Relaxed structures from a DFT study of interstitial F at the coincidence interface of Si-terminated NiSi2(111) with O-terminated α-quartz SiO2(0001)

They can include metastable forms and reference structures, such as a clean host or a free molecule. Learned potentials proposed many of the starting structures, and made any amorphous part.

A periodic cell (FNi37O48Si94), relaxed in r2SCAN with the first 33 atoms held:
180
Lattice="9.52 3.2978 0 -7.616 6.5957 0 -0.1953 -0.3357 27.5296" pbc="T T T"
Si -4.753 6.442 22.61
Si -0.022 7.899 22.603
Si -1.244 3.285 22.786
Si 3.394 4.51 22.949
O 3.27 1.289 23.214
O 0.032 6.485 23.381
O -1.68 4.636 23.582
O -0.311 2.35 23.738
O 7.643 2.522 23.679
O -5.038 5.407 23.823
O 2.839 5.8 23.769
O 3.867 3.497 24.172
Si -0.934 5.776 24.534
Si 3.783 1.877 24.675
Si 0.15 2.378 25.323
Si 2.154 5.787 25.291
Si 0.15 8.963 25.319
Si -5.512 5.615 25.396
Si 5.957 5.669 25.535
Ni -1.815 7.686 25.906
Ni 2.075 1.288 26.141
Ni 4.016 4.518 26.146
Ni 0.282 4.607 26.116
Ni 2.062 7.893 26.2
Ni -1.741 1.216 26.251
Ni -3.65 4.499 26.314
Si 5.871 3.309 26.742
Si 0.188 0.184 26.756
Si 2.116 3.443 26.841
Si -1.652 3.479 26.819
Si -3.659 6.703 26.821
Si 3.953 6.721 26.774
Si 0.157 6.785 26.802
Si -1.544 8.13 0.723
Si 4.2 4.817 0.845
Si 0.427 4.882 0.848
Si -1.506 1.579 0.926
Si 2.302 1.588 0.859
Si 2.292 8.18 0.894
Si -3.368 4.901 0.963
Ni 6.108 3.726 1.636
Ni 4.218 7.036 1.636
Ni 0.401 0.487 1.7
Ni -1.465 3.775 1.72
Ni 2.309 3.773 1.727
Ni -3.415 7.091 1.713
Ni 0.374 7.083 1.675
Si 0.418 2.67 2.449
Si 4.208 2.671 2.435
Si 6.127 5.947 2.394
Si -5.318 5.958 2.403
Si -1.502 5.985 2.433
Si 2.29 5.981 2.398
Si 0.398 9.269 2.406
Si 0.397 0.475 4.008
Si -1.487 3.778 4.015
Si 2.314 3.762 4.016
Si 6.106 3.765 3.957
Si -3.406 7.067 4.003
Si 0.401 7.077 3.978
Si 4.207 7.058 3.964
Ni -5.312 5.945 4.749
Ni 2.301 5.978 4.739
Ni 6.112 5.966 4.73
Ni 0.39 9.275 4.741
Ni 0.41 2.668 4.79
Ni 4.221 2.665 4.775
Ni -1.495 5.977 4.77
Si 2.315 1.532 5.529
Si -1.524 1.582 5.526
Si -3.404 4.861 5.526
Si 0.426 4.885 5.542
Si 4.207 4.879 5.493
Si -1.493 8.165 5.546
Si 2.299 8.166 5.512
Si 4.215 2.617 7.098
Si 0.41 2.655 7.108
Si -1.454 5.988 7.102
Si 0.382 9.281 7.079
Si -5.307 5.837 7.18
Si 2.397 6.02 7.156
Si 6.028 6.022 7.15
Ni 4.21 4.775 7.748
Ni 2.309 1.516 7.81
Ni -1.528 1.584 7.807
Ni -3.307 4.911 7.801
Ni 0.447 4.877 7.828
Ni 2.22 8.196 7.775
Ni -1.482 8.164 7.868
Si 0.389 0.448 8.579
Si 2.327 3.733 8.562
Si -1.481 3.77 8.559
Si 6.101 3.773 8.594
Si -3.388 7.051 8.612
Si 0.43 7.076 8.649
Ni 4.206 7.079 8.876
Si -1.484 1.498 10.146
Si 4.184 5.065 10.058
Si 2.356 1.527 10.174
Si -3.517 4.765 10.201
Si 0.392 4.896 10.177
Si 2.493 8.106 10.189
Si -1.461 8.201 10.271
Ni 0.462 0.436 10.819
Ni -1.492 3.715 10.789
Ni 2.3 3.792 10.799
Ni 6.029 3.836 10.843
Ni -3.347 6.999 10.863
Ni 0.481 7.136 10.918
Ni 4.266 7.133 11.459
Si 0.446 2.625 11.582
Si 4.159 2.583 11.57
Si -1.416 5.953 11.637
Si 8.008 2.788 11.735
Si 2.227 5.937 11.688
Si 6.205 5.942 11.75
Si -5.28 6.064 11.863
Ni 4.075 4.787 12.451
Si -1.348 3.028 13.098
F -5.138 6.516 13.419
Si 4.05 6.689 13.676
Si 8.051 4.031 13.8
Si 3.736 3.083 13.883
Si -0.955 5.232 13.86
O 2.863 7.525 14.45
O -0.191 0.098 14.592
O 2.266 3.029 14.6
O 0.532 5.082 14.556
O 4.655 2.015 14.701
O -1.817 6.181 14.833
O 5.273 6.578 14.771
O 6.804 4.241 14.866
Si 2.171 8.657 15.394
Si 1.322 4.004 15.494
Si -2.602 7.338 15.639
Si 6.042 5.449 15.662
O 0.815 8.058 16.044
O -3.905 6.62 16.225
O 0.259 3.06 16.285
O -2.384 3.007 16.487
O 2.279 4.825 16.517
O 4.943 4.69 16.568
O -6.367 5.801 16.585
O -1.682 7.881 16.846
Si -1.005 3.207 17.305
Si -4.977 6.145 17.314
Si -0.169 8.177 17.319
Si 3.593 4.638 17.457
O -0.883 4.689 17.927
O 7.488 3.039 18.016
O -4.489 4.81 18.107
O 3.516 3.194 18.166
O 2.41 0.76 18.351
O 0.278 7.051 18.384
O -1.002 2.114 18.486
O 3.657 5.838 18.521
Si -0.324 5.713 19.052
Si 2.992 2.027 19.156
Si 7.899 4.087 19.178
Si 4.29 7.161 19.2
O 3.082 8.003 19.834
O 0.893 5.065 19.906
O -1.604 6.11 19.941
O 1.744 2.577 20.013
O -0.459 0.185 20.096
O 4.25 1.563 20.061
O 6.599 4.428 20.098
O -4.171 3.411 20.332
Si 1.113 3.781 20.876
Si -2.467 7.088 20.879
Si 2.311 8.969 20.858
Si 5.883 5.426 21.164
O -0.367 3.482 21.443
O -3.473 6.088 21.681
O -6.118 6.47 21.747
O 1.289 8.027 21.682
O -1.424 7.954 21.779
O 4.621 4.752 21.932
O 2.13 4.005 22.1
O -2.603 2.558 22.32

A periodic cell (FNi37O48Si94), relaxed in r2SCAN with the first 33 atoms held:
180
Lattice="9.52 3.2978 0 -7.616 6.5957 0 -0.1953 -0.3357 27.5296" pbc="T T T"
Si -4.753 6.442 22.61
Si -0.022 7.899 22.603
Si -1.244 3.285 22.786
Si 3.394 4.51 22.949
O 3.27 1.289 23.214
O 0.032 6.485 23.381
O -1.68 4.636 23.582
O -0.311 2.35 23.738
O 7.643 2.522 23.679
O -5.038 5.407 23.823
O 2.839 5.8 23.769
O 3.867 3.497 24.172
Si -0.934 5.776 24.534
Si 3.783 1.877 24.675
Si 0.15 2.378 25.323
Si 2.154 5.787 25.291
Si 0.15 8.963 25.319
Si -5.512 5.615 25.396
Si 5.957 5.669 25.535
Ni -1.815 7.686 25.906
Ni 2.075 1.288 26.141
Ni 4.016 4.518 26.146
Ni 0.282 4.607 26.116
Ni 2.062 7.893 26.2
Ni -1.741 1.216 26.251
Ni -3.65 4.499 26.314
Si 5.871 3.309 26.742
Si 0.188 0.184 26.756
Si 2.116 3.443 26.841
Si -1.652 3.479 26.819
Si -3.659 6.703 26.821
Si 3.953 6.721 26.774
Si 0.157 6.785 26.802
Si -1.541 8.118 0.722
Si 4.207 4.802 0.842
Si 0.433 4.869 0.846
Si -1.5 1.563 0.923
Si 2.308 1.575 0.858
Si 2.298 8.164 0.894
Si -3.362 4.885 0.961
Ni 6.116 3.71 1.631
Ni 4.224 7.017 1.629
Ni 0.408 0.471 1.694
Ni -1.458 3.757 1.709
Ni 2.318 3.757 1.721
Ni -3.409 7.073 1.71
Ni 0.379 7.067 1.671
Si 0.426 2.654 2.438
Si 4.217 2.653 2.426
Si -5.312 5.937 2.394
Si 6.135 5.929 2.385
Si -1.495 5.965 2.424
Si 2.297 5.963 2.391
Si 0.406 9.251 2.4
Si 6.12 3.736 3.948
Si 0.411 0.448 4.001
Si -1.475 3.749 4.003
Si 2.329 3.737 4.006
Si -3.394 7.035 3.997
Si 4.218 7.026 3.953
Si 0.41 7.05 3.973
Ni -5.301 5.907 4.731
Ni 6.126 5.936 4.715
Ni 2.31 5.951 4.728
Ni 0.405 9.248 4.734
Ni 0.424 2.645 4.774
Ni 4.238 2.634 4.763
Ni -1.483 5.942 4.759
Si 2.329 1.498 5.501
Si -1.509 1.556 5.511
Si -3.394 4.825 5.516
Si 0.44 4.856 5.535
Si 4.22 4.85 5.475
Si -1.476 8.13 5.53
Si 2.313 8.133 5.511
Si 0.428 2.623 7.088
Si 4.24 2.574 7.081
Si -1.44 5.937 7.089
Si 2.407 5.978 7.137
Si 6.052 5.974 7.128
Si 0.401 9.239 7.067
Si -5.289 5.793 7.157
Ni 4.225 4.735 7.725
Ni -1.502 1.549 7.791
Ni 2.325 1.468 7.766
Ni 0.462 4.838 7.831
Ni -3.297 4.859 7.794
Ni -1.454 8.11 7.847
Ni 2.241 8.154 7.782
Si 2.345 3.688 8.537
Si 0.403 0.417 8.552
Si -1.46 3.729 8.556
Si 6.123 3.728 8.553
Si -3.366 7.007 8.588
Si 0.449 7.028 8.653
Ni 4.226 7.021 8.893
Si 4.215 4.995 10.029
Si -1.457 1.463 10.129
Si 2.366 1.507 10.094
Si -3.492 4.682 10.172
Si 0.425 4.851 10.193
Si 2.483 8.016 10.16
Si -1.409 8.121 10.243
Ni 0.482 0.392 10.8
Ni -1.476 3.677 10.793
Ni 2.316 3.718 10.772
Ni 6.097 3.757 10.791
Ni -3.345 6.952 10.854
Ni 0.52 7.063 10.941
Si 4.22 2.526 11.459
Ni 4.274 7.009 11.521
Si 0.463 2.584 11.568
Si -1.405 5.916 11.647
Si -5.279 5.962 11.556
Si 8.04 2.736 11.742
Si 2.29 5.848 11.753
Si 6.217 5.851 11.753
Ni 4.166 4.558 12.332
Si -1.338 3.007 13.085
Si 4.364 7.44 13.733
Si 8.054 4.033 13.797
Si -0.949 5.214 13.876
Si 3.806 3.183 14.034
F -4.337 5.521 13.997
O 0.564 5.061 14.518
O 2.917 7.724 14.451
O -0.162 0.235 14.645
O 4.616 1.875 14.571
O 2.33 3.049 14.728
O 5.206 6.429 14.7
O 6.785 4.186 14.852
O -1.764 6.119 14.933
Si 2.188 8.785 15.434
Si 1.306 4.024 15.535
Si 5.996 5.385 15.636
Si -2.588 7.312 15.638
O 0.843 8.128 16.035
O 0.202 3.087 16.275
O -3.86 6.668 16.353
O -2.447 2.953 16.485
O 4.88 4.622 16.529
O 2.208 4.858 16.597
O -6.362 5.9 16.643
O -1.672 7.994 16.772
Si -1.067 3.207 17.295
Si -0.167 8.215 17.292
Si -4.964 6.164 17.388
Si 3.56 4.624 17.473
O -0.966 4.693 17.918
O 7.494 3.053 18.029
O -4.499 4.787 18.114
O 3.481 3.172 18.162
O 0.243 7.04 18.318
O 2.413 0.728 18.472
O -1.017 2.131 18.49
O 3.694 5.806 18.547
Si -0.368 5.724 19.018
Si 2.979 2.041 19.203
Si 7.903 4.099 19.189
Si 4.292 7.146 19.219
O 3.071 7.985 19.835
O 0.85 5.081 19.878
O -1.633 6.158 19.912
O 1.72 2.603 20.028
O -0.449 0.196 20.097
O 4.245 1.626 20.116
O 6.602 4.431 20.108
O -4.17 3.417 20.359
Si 1.092 3.817 20.872
Si -2.477 7.114 20.888
Si 2.312 8.968 20.856
Si 5.884 5.424 21.178
O -0.382 3.506 21.441
O -3.474 6.094 21.676
O -6.115 6.463 21.743
O 1.283 8.03 21.676
O -1.424 7.959 21.79
O 4.624 4.742 21.936
O 2.12 4.045 22.087
O -2.601 2.548 22.333

A periodic cell (FNi37O48Si94), relaxed in r2SCAN with the first 33 atoms held:
180
Lattice="9.52 3.2978 0 -7.616 6.5957 0 -0.1953 -0.3357 27.5296" pbc="T T T"
Si -4.753 6.442 22.61
Si -0.022 7.899 22.603
Si -1.244 3.285 22.786
Si 3.394 4.51 22.949
O 3.27 1.289 23.214
O 0.032 6.485 23.381
O -1.68 4.636 23.582
O -0.311 2.35 23.738
O 7.643 2.522 23.679
O -5.038 5.407 23.823
O 2.839 5.8 23.769
O 3.867 3.497 24.172
Si -0.934 5.776 24.534
Si 3.783 1.877 24.675
Si 0.15 2.378 25.323
Si 2.154 5.787 25.291
Si 0.15 8.963 25.319
Si -5.512 5.615 25.396
Si 5.957 5.669 25.535
Ni -1.815 7.686 25.906
Ni 2.075 1.288 26.141
Ni 4.016 4.518 26.146
Ni 0.282 4.607 26.116
Ni 2.062 7.893 26.2
Ni -1.741 1.216 26.251
Ni -3.65 4.499 26.314
Si 5.871 3.309 26.742
Si 0.188 0.184 26.756
Si 2.116 3.443 26.841
Si -1.652 3.479 26.819
Si -3.659 6.703 26.821
Si 3.953 6.721 26.774
Si 0.157 6.785 26.802
Si -1.545 8.146 0.72
Si 4.201 4.833 0.844
Si 0.428 4.902 0.846
Si -1.506 1.601 0.925
Si 2.302 1.608 0.858
Si 2.292 8.2 0.895
Si -3.367 4.922 0.962
Ni 6.109 3.746 1.633
Ni 4.219 7.057 1.631
Ni 0.4 0.511 1.698
Ni -1.462 3.799 1.716
Ni 2.31 3.794 1.724
Ni -3.415 7.112 1.707
Ni 0.373 7.107 1.67
Si 0.42 2.695 2.449
Si 4.21 2.692 2.43
Si -5.318 5.982 2.399
Si -1.5 6.01 2.428
Si 2.289 6.006 2.393
Si 6.129 5.971 2.386
Si 0.398 9.293 2.406
Si 0.398 0.514 4.007
Si -1.48 3.818 4.011
Si 2.317 3.803 4.01
Si 6.107 3.801 3.95
Si -3.404 7.101 3.995
Si 0.401 7.118 3.971
Si 4.211 7.096 3.957
Ni -5.312 5.983 4.741
Ni 2.302 6.024 4.728
Ni 6.118 6.008 4.715
Ni 0.391 9.316 4.743
Ni 0.416 2.71 4.792
Ni 4.223 2.697 4.766
Ni -1.489 6.018 4.764
Si -1.524 1.627 5.522
Si 2.32 1.569 5.529
Si -3.401 4.903 5.514
Si 0.432 4.932 5.535
Si 4.21 4.919 5.465
Si -1.491 8.208 5.542
Si 2.3 8.209 5.516
Si 0.415 2.718 7.107
Si 4.221 2.668 7.083
Si 7.991 2.743 7.077
Si -1.448 6.049 7.094
Si 2.397 6.086 7.136
Si 6.032 6.077 7.128
Si -5.302 5.9 7.166
Ni 4.209 4.828 7.706
Ni -1.531 1.644 7.806
Ni 2.316 1.574 7.816
Ni 0.452 4.943 7.827
Ni -3.302 4.972 7.787
Ni 2.221 8.268 7.785
Ni -1.484 8.221 7.872
Si -1.475 3.833 8.544
Si 0.386 0.523 8.57
Si 2.334 3.802 8.555
Si 6.091 3.832 8.588
Si -3.38 7.111 8.618
Si 0.425 7.143 8.646
Ni 4.213 7.129 8.81
Si 4.192 5.145 9.978
Si -1.49 1.58 10.136
Si -3.489 4.854 10.148
Si 2.38 1.645 10.158
Si 0.398 4.996 10.178
Si 2.487 8.188 10.157
Si -1.472 8.274 10.288
Ni 0.471 0.538 10.819
Ni -1.48 3.81 10.772
Ni 2.308 3.903 10.805
Ni 6.034 3.9 10.84
Ni -3.351 7.078 10.881
Ni 0.477 7.233 10.92
Ni 4.293 7.253 11.408
Si 0.461 2.733 11.535
Si 4.143 2.685 11.626
Si -3.286 2.728 11.695
Si 8.007 2.865 11.728
Si -1.401 6.04 11.685
Si 2.213 6.044 11.687
Si -5.282 6.161 11.72
Ni 4.145 5.009 12.247
Si -1.328 3.047 13.055
Si 4.092 7.024 13.591
Si 8.047 4.095 13.796
Si 3.688 2.657 13.903
Si -0.852 5.17 13.86
F 4.234 4.158 14.268
O 2.885 7.723 14.438
O 0.674 4.968 14.469
O -0.2 0.22 14.648
O 2.208 2.751 14.579
O 4.654 1.639 14.675
O 5.196 6.584 14.718
O 6.794 4.308 14.853
O -1.673 5.938 15.019
Si 1.387 3.871 15.448
Si 2.125 8.764 15.432
Si 6.037 5.522 15.645
Si -2.552 7.081 15.723
O 0.768 8.103 16.015
O -3.896 6.389 16.242
O 0.282 3.047 16.304
O -2.355 3.131 16.372
O 2.403 4.694 16.408
O 5.063 4.824 16.721
O -6.436 5.862 16.658
O -1.704 7.771 16.904
Si -1.017 3.221 17.273
Si -0.185 8.138 17.327
Si -5.001 6.068 17.358
Si 3.642 4.605 17.457
O 7.433 2.984 18.044
O -0.873 4.669 17.961
O 3.59 3.14 18.13
O -4.572 4.692 18.095
O 2.501 0.712 18.374
O -1.094 2.085 18.408
O 0.335 7.008 18.352
O 3.525 5.766 18.568
Si -0.313 5.712 19.063
Si 3.025 2.022 19.153
Si 7.876 4.065 19.163
Si 4.216 7.077 19.218
O 0.884 5.084 19.949
O -1.604 6.155 19.917
O 3.058 7.979 19.854
O -0.433 0.199 20.047
O 1.748 2.604 19.952
O 4.248 1.596 20.113
O 6.607 4.394 20.124
O -4.207 3.354 20.32
Si 1.119 3.772 20.873
Si -2.469 7.096 20.892
Si 2.306 8.983 20.851
Si 5.883 5.401 21.173
O -0.359 3.454 21.439
O -3.473 6.081 21.677
O -6.117 6.477 21.738
O 1.272 8.054 21.67
O -1.429 7.952 21.797
O 4.629 4.729 21.944
O 2.141 3.983 22.093
O -2.607 2.569 22.316

A periodic cell (FNi37O48Si94), relaxed in r2SCAN with the first 33 atoms held:
180
Lattice="9.52 3.2978 0 -7.616 6.5957 0 -0.1953 -0.3357 27.5296" pbc="T T T"
Si -4.753 6.442 22.61
Si -0.022 7.899 22.603
Si -1.244 3.285 22.786
Si 3.394 4.51 22.949
O 3.27 1.289 23.214
O 0.032 6.485 23.381
O -1.68 4.636 23.582
O -0.311 2.35 23.738
O 7.643 2.522 23.679
O -5.038 5.407 23.823
O 2.839 5.8 23.769
O 3.867 3.497 24.172
Si -0.934 5.776 24.534
Si 3.783 1.877 24.675
Si 0.15 2.378 25.323
Si 2.154 5.787 25.291
Si 0.15 8.963 25.319
Si -5.512 5.615 25.396
Si 5.957 5.669 25.535
Ni -1.815 7.686 25.906
Ni 2.075 1.288 26.141
Ni 4.016 4.518 26.146
Ni 0.282 4.607 26.116
Ni 2.062 7.893 26.2
Ni -1.741 1.216 26.251
Ni -3.65 4.499 26.314
Si 5.871 3.309 26.742
Si 0.188 0.184 26.756
Si 2.116 3.443 26.841
Si -1.652 3.479 26.819
Si -3.659 6.703 26.821
Si 3.953 6.721 26.774
Si 0.157 6.785 26.802
Si -1.536 8.115 0.722
Si 4.211 4.797 0.843
Si 0.436 4.863 0.847
Si -1.495 1.557 0.925
Si 2.314 1.569 0.858
Si 2.305 8.158 0.894
Si -3.355 4.878 0.962
Ni 6.12 3.706 1.634
Ni 4.233 7.013 1.633
Ni 0.414 0.463 1.694
Ni -1.452 3.75 1.717
Ni 2.322 3.75 1.722
Ni -3.401 7.067 1.709
Ni 0.386 7.062 1.67
Si 0.433 2.644 2.443
Si 4.222 2.646 2.427
Si -5.304 5.933 2.397
Si 6.141 5.922 2.393
Si -1.486 5.959 2.425
Si 2.304 5.957 2.39
Si 0.411 9.244 2.402
Si 0.419 0.432 4.002
Si -1.464 3.736 4.012
Si 2.336 3.722 4.009
Si 6.127 3.728 3.953
Si -3.382 7.025 3.997
Si 0.423 7.039 3.972
Si 4.231 7.018 3.959
Ni -5.289 5.902 4.737
Ni 2.325 5.938 4.727
Ni 6.135 5.927 4.73
Ni 0.411 9.235 4.735
Ni 0.435 2.621 4.781
Ni 4.244 2.621 4.762
Ni -1.467 5.934 4.759
Si -1.501 1.539 5.523
Si 2.343 1.486 5.523
Si -3.377 4.82 5.52
Si 0.454 4.837 5.527
Si 4.23 4.833 5.48
Si -1.47 8.119 5.537
Si 2.324 8.123 5.502
Si 0.443 2.594 7.098
Si 4.25 2.552 7.084
Si -1.415 5.927 7.09
Si 2.432 5.959 7.138
Si 6.058 5.966 7.149
Si 0.408 9.222 7.072
Si -5.269 5.778 7.167
Ni 4.239 4.702 7.729
Ni -1.495 1.526 7.806
Ni 2.347 1.451 7.802
Ni 0.487 4.808 7.811
Ni -3.266 4.862 7.794
Ni 2.256 8.139 7.765
Ni -1.453 8.096 7.86
Si 0.421 0.391 8.558
Si -1.442 3.712 8.555
Si 2.364 3.667 8.559
Si 6.131 3.707 8.582
Si -3.347 6.992 8.63
Si 0.46 7.004 8.615
Ni 4.253 6.997 8.81
Si 4.235 4.981 10.04
Si -1.45 1.438 10.145
Si 2.544 8.009 10.146
Si 2.398 1.482 10.152
Si -3.462 4.676 10.158
Si 0.445 4.819 10.164
Si -1.419 8.108 10.273
Ni 0.516 0.357 10.797
Ni -1.445 3.662 10.785
Ni 2.347 3.714 10.8
Ni 6.058 3.744 10.825
Ni -3.321 6.922 10.901
Ni 0.539 7.052 10.862
Ni 4.35 6.994 11.405
Si 0.469 2.541 11.595
Si 4.202 2.514 11.593
Si -1.377 5.843 11.639
Si 8.043 2.731 11.706
Si -5.251 5.926 11.672
Si 2.281 5.864 11.663
Si 6.311 5.823 11.789
Ni 4.134 4.726 12.452
Si -1.262 3.109 13.143
Si 8.122 4.04 13.748
Si 4.15 6.646 13.658
Si 3.705 3.094 13.915
Si -0.653 5.977 13.891
F 0.008 7.46 13.931
O 2.987 7.547 14.382
O 2.189 3.064 14.525
O -0.144 0.067 14.556
O 0.524 5.142 14.653
O 4.529 2.044 14.835
O 6.895 4.241 14.847
O -1.974 6.198 14.808
O 5.35 6.538 14.764
Si 2.505 8.767 15.353
Si 1.313 4.02 15.507
Si 6.122 5.42 15.669
Si -2.389 7.471 15.718
O -5.706 6.102 16.056
O 0.296 3.061 16.332
O -1.113 8.123 16.419
O -2.35 2.981 16.545
O 2.343 4.793 16.495
O 1.528 8.203 16.501
O 5.005 4.669 16.569
O -3.335 6.861 16.857
Si -0.972 3.259 17.335
Si -4.745 6.265 17.336
Si 3.646 4.624 17.449
Si 0.166 8.309 17.356
O -0.843 4.775 17.877
O 7.614 3.158 18.056
O -4.547 4.84 18.088
O 3.555 3.184 18.172
O 2.304 0.783 18.366
O 3.675 5.841 18.502
O 0.244 7.141 18.459
O -0.95 2.246 18.59
Si -0.331 5.764 19.054
Si 2.97 2.034 19.154
Si 7.937 4.203 19.238
Si 4.238 7.194 19.183
O 3.006 8.04 19.778
O 0.876 5.106 19.918
O -1.631 6.094 19.94
O 1.744 2.626 20.008
O 4.215 1.533 20.06
O 6.58 4.52 20.077
O -0.481 0.274 20.211
O -4.251 3.471 20.36
Si 1.105 3.815 20.877
Si -2.476 7.083 20.881
Si 2.293 8.991 20.862
Si 5.851 5.485 21.163
O -0.368 3.494 21.447
O -3.461 6.082 21.703
O -6.102 6.454 21.736
O 1.292 8.028 21.687
O -1.421 7.953 21.769
O 4.617 4.765 21.933
O 2.123 4.017 22.105
O -2.62 2.592 22.317

A periodic cell (FNi37O48Si94), relaxed in r2SCAN with the first 33 atoms held:
180
Lattice="9.52 3.2978 0 -7.616 6.5957 0 -0.1953 -0.3357 27.5296" pbc="T T T"
Si -4.753 6.442 22.61
Si -0.022 7.899 22.603
Si -1.244 3.285 22.786
Si 3.394 4.51 22.949
O 3.27 1.289 23.214
O 0.032 6.485 23.381
O -1.68 4.636 23.582
O -0.311 2.35 23.738
O 7.643 2.522 23.679
O -5.038 5.407 23.823
O 2.839 5.8 23.769
O 3.867 3.497 24.172
Si -0.934 5.776 24.534
Si 3.783 1.877 24.675
Si 0.15 2.378 25.323
Si 2.154 5.787 25.291
Si 0.15 8.963 25.319
Si -5.512 5.615 25.396
Si 5.957 5.669 25.535
Ni -1.815 7.686 25.906
Ni 2.075 1.288 26.141
Ni 4.016 4.518 26.146
Ni 0.282 4.607 26.116
Ni 2.062 7.893 26.2
Ni -1.741 1.216 26.251
Ni -3.65 4.499 26.314
Si 5.871 3.309 26.742
Si 0.188 0.184 26.756
Si 2.116 3.443 26.841
Si -1.652 3.479 26.819
Si -3.659 6.703 26.821
Si 3.953 6.721 26.774
Si 0.157 6.785 26.802
Si -1.548 8.14 0.721
Si 4.195 4.827 0.843
Si 0.42 4.896 0.844
Si -1.511 1.592 0.924
Si 2.298 1.599 0.858
Si 2.287 8.19 0.893
Si -3.375 4.91 0.962
Ni 6.103 3.739 1.633
Ni 4.211 7.045 1.635
Ni 0.396 0.499 1.694
Ni -1.47 3.786 1.714
Ni 2.3 3.788 1.718
Ni -3.42 7.101 1.709
Ni 0.367 7.097 1.674
Si 0.412 2.683 2.443
Si 4.2 2.685 2.42
Si -5.325 5.969 2.398
Si -1.507 5.995 2.429
Si 2.281 5.995 2.397
Si 6.122 5.961 2.391
Si 0.392 9.282 2.404
Si 0.391 0.495 4.001
Si -1.494 3.797 4.008
Si 2.3 3.791 4.003
Si 6.098 3.788 3.951
Si -3.412 7.088 3.997
Si 0.389 7.1 3.974
Si 4.198 7.08 3.961
Ni 4.204 2.693 4.749
Ni -5.317 5.969 4.74
Ni 2.288 6.007 4.74
Ni 6.105 5.991 4.726
Ni 0.383 9.3 4.738
Ni 0.403 2.689 4.781
Ni -1.503 5.994 4.766
Si -1.533 1.609 5.521
Si 2.309 1.557 5.524
Si -3.416 4.883 5.532
Si 0.418 4.904 5.532
Si 4.196 4.903 5.477
Si -1.511 8.192 5.516
Si 2.294 8.194 5.51
Si 0.4 2.688 7.097
Si 4.192 2.658 7.068
Si 7.981 2.714 7.07
Si -1.474 6.011 7.092
Si 2.384 6.057 7.149
Si 6.021 6.052 7.14
Si -5.315 5.875 7.172
Ni 4.198 4.809 7.725
Ni -1.536 1.618 7.802
Ni 2.301 1.554 7.805
Ni -3.33 4.942 7.815
Ni 0.435 4.9 7.825
Ni -1.523 8.2 7.821
Ni 2.216 8.242 7.778
Si 0.377 0.493 8.571
Si -1.493 3.802 8.552
Si 2.322 3.777 8.564
Si 6.084 3.804 8.568
Si -3.399 7.086 8.627
Si 0.396 7.111 8.564
Ni 4.185 7.095 8.889
Si 4.183 5.071 10.037
Si -1.492 1.526 10.134
Si 2.348 1.59 10.148
Si -3.535 4.771 10.196
Si 0.386 4.949 10.182
Si 2.457 8.107 10.198
Si -1.508 8.219 10.216
Ni 0.465 0.479 10.821
Ni -1.503 3.745 10.781
Ni 2.302 3.842 10.814
Ni 6.029 3.844 10.814
Ni 0.425 7.198 10.784
Ni -3.385 7.023 10.909
Ni 4.216 7.086 11.501
Si 4.172 2.624 11.552
Si 0.446 2.683 11.56
Si -3.306 2.647 11.727
Si 7.992 2.794 11.694
Si -5.312 6.033 11.691
Si -1.398 5.987 11.651
Si 2.159 5.974 11.75
Ni 4.152 4.787 12.431
Si -1.344 3.026 13.083
F 1.472 6.014 13.225
Si 4.152 6.716 13.721
Si 8.107 4.015 13.772
Si 3.616 3.253 13.926
Si -1.094 5.219 13.943
O -0.101 0.107 14.548
O 2.091 3.214 14.528
O 3.077 7.614 14.582
O 4.421 2.082 14.723
O -2.148 6.209 14.666
O 5.413 6.546 14.755
O 6.862 4.171 14.858
O 0.118 5.036 15.035
Si 2.202 8.693 15.427
Si 1.204 3.998 15.647
Si -2.765 7.374 15.592
Si 6.109 5.381 15.66
O 0.801 8.081 15.956
O -4.046 6.688 16.266
O -2.317 2.907 16.513
O 0.357 2.901 16.506
O 4.941 4.661 16.515
O 2.265 4.813 16.568
O -6.485 5.872 16.721
O -1.71 7.853 16.707
Si -0.208 8.142 17.221
Si -0.988 3.103 17.411
Si 3.615 4.586 17.445
Si -5.049 6.149 17.394
O 7.411 2.977 17.985
O -0.907 4.594 18.015
O 3.545 3.114 18.102
O -4.53 4.768 18.083
O 0.245 6.987 18.25
O 2.416 0.702 18.506
O 3.713 5.749 18.544
O -1.076 2.034 18.599
Si -0.366 5.722 19.039
Si 2.978 2.048 19.186
Si 7.88 3.947 19.198
Si 4.361 7.073 19.207
O 1.712 2.687 19.945
O -1.663 6.21 19.859
O -0.402 0.006 19.976
O 0.844 5.168 19.968
O 3.188 7.853 19.966
O 4.209 1.655 20.155
O -4.012 3.301 20.238
O 6.636 4.234 20.21
Si 1.094 3.845 20.878
Si -2.491 7.13 20.883
Si 2.359 8.888 20.868
Si 5.93 5.343 21.172
O -0.375 3.5 21.442
O -3.475 6.093 21.67
O -6.12 6.472 21.741
O 1.303 8.004 21.707
O -1.42 7.954 21.783
O 4.616 4.766 21.929
O 2.13 4.009 22.095
O -2.586 2.522 22.334
